DFT results

| formula | symmetry | system | functional | remark | result |
|---|---|---|---|---|---|
| baddeleyite-type hafnia | - | nearest-neighbor Liᵢ–Sc_{Hf} pair, charge +1, spin 1/2, about C1 symmetry, nucleus: O with 3 Hf at 2.04 to 2.16 Å, 2.73 Å from the atom with the most spin | DD-PBE0 on HSE06 geometries | - | ¹⁷O isotropic hyperfine coupling constant -9.88 MHz; ¹⁷O dipolar hyperfine coupling T (A∥ = a_iso + 2T) -11.1 MHz; atomic spin population (Voronoi partitioning) 0.064 electrons |
| monoclinic zirconium dioxide | - | Os_{Zr}, charge +2, spin 1, about C1 symmetry, nucleus: O with 1 Os at 1.93 Å and 2 Zr at 2.19 to 2.21 Å, 1.93 Å from the atom with the most spin | DD-PBE0 on HSE06 geometries | - | ¹⁷O isotropic hyperfine coupling constant -5.76 MHz; ¹⁷O dipolar hyperfine coupling T (A∥ = a_iso + 2T) -10.5 MHz; ¹⁷O quadrupole coupling constant -6.03 MHz; atomic spin population (Voronoi partitioning) 0.182 electrons |
| corundum (aluminum oxide) | - | nearest-neighbor Hᵢ–Zn_{Al} pair, charge -1, spin 1/2, about C3 symmetry, nucleus: O with 4 Al at 1.88 to 1.99 Å and 1 H at 2.04 Å, 2.04 Å from the atom with the most spin, mean of 3 alike | HSE06 | this charge is never the stable one | ¹⁷O isotropic hyperfine coupling constant -37.8 MHz; ¹⁷O dipolar hyperfine coupling T (A∥ = a_iso + 2T) -9.16 MHz; ¹⁷O quadrupole coupling constant 2.26 MHz; electric field gradient asymmetry parameter 0.46; atomic spin population (Voronoi partitioning) 0.050 electrons; s-projected spin magnetization within the atom's PAW sphere 0.004 electrons |
| β-Ga2O3 | C2/m | Li on Ga's site, charge 0, spin 1, on the Ga site with 4 O at a mean 1.84 Å, about C1 symmetry, nucleus: O with 1 Li at 1.97 Å and 2 Ga at 2.02 Å, with the most spin | HSE06 | - | ¹⁷O isotropic hyperfine coupling constant -24.2 MHz; ¹⁷O dipolar hyperfine coupling T (A∥ = a_iso + 2T) -67.1 MHz; ¹⁷O quadrupole coupling constant -14.7 MHz; electric field gradient asymmetry parameter 0.21; atomic spin population (Voronoi partitioning) 0.923 electrons; s-projected spin magnetization within the atom's PAW sphere 0.013 electrons |
| low quartz (silica) | - | nearest-neighbor S_{O}–Al_{Si} pair, charge 0, spin 1/2, about C1 symmetry, nucleus: O with 1 Si at 1.59 Å and 1 Al at 1.69 Å, 3.01 Å from the atom with the most spin | r2SCAN on HSE06 geometries | in a test radical the isotropic part was over 25% off the all-electron value | ¹⁷O isotropic hyperfine coupling constant -1.81 MHz; ¹⁷O dipolar hyperfine coupling T (A∥ = a_iso + 2T) -4.05 MHz |
| ordered Hf₀.₅Zr₀.₅O₂ | Pc | Co_{Hf}, polar orthorhombic phase, Hf and Zr in alternate (001) planes, charge 0, spin 5/2, about C1 symmetry, nucleus: O with 1 Co at 2.05 Å, 2 Zr at 2.13 to 2.25 Å and 1 Hf at 2.26 Å, 2.05 Å from the atom with the most spin | PBEsol on HSE06 geometries | a lower, rearranged state exists | ¹⁷O isotropic hyperfine coupling constant -10.2 MHz; ¹⁷O dipolar hyperfine coupling T (A∥ = a_iso + 2T) -4.55 MHz; ¹⁷O quadrupole coupling constant -2.18 MHz; atomic spin population (Voronoi partitioning) 0.195 electrons |
| C-type yttria | - | nearest-neighbor V_{O}–N_{O} pair, charge +2, spin 1/2, about C1 symmetry, nucleus: O with 4 Y at 2.21 to 2.34 Å, 3.28 Å from the atom with the most spin | HSE06 | - | ¹⁷O isotropic hyperfine coupling constant -2.22 MHz; ¹⁷O dipolar hyperfine coupling T (A∥ = a_iso + 2T) -2.02 MHz; ¹⁷O quadrupole coupling constant -0.89 MHz; electric field gradient asymmetry parameter 0.43; atomic spin population (Voronoi partitioning) 0.011 electrons; atomic p spin population ρp (PAW sphere) 0.010 electrons |